- SnGe2O6(001) surface in C2/c, No. 15, slab thickness = 8.0 Å: HSE06 valence band maximum below the vacuum level 8.26 eV
- CdIn4As4S(11-20) surface in R3m, No. 160, slab thickness = 6.5 Å: GGA-PBE mean nearest-neighbour distance 2.615 Å, film thickness (nucleus to nucleus) 4.915 Å, shortest interatomic distance 2.464 Å
- NbC in I4/mmm, B substituting for C, under +1.6% of biaxial strain in the (001) plane, 1 in 16: vdW-DF-C09 density of states within about 0.4 eV of the Fermi energy 0.377 states/eV per atom
- Cu3In2AlO6 in C2/m, (100) surface, 7.0 Å film: SevenNet-0 (machine-learned potential) surface formation energy 1.51 J/m^2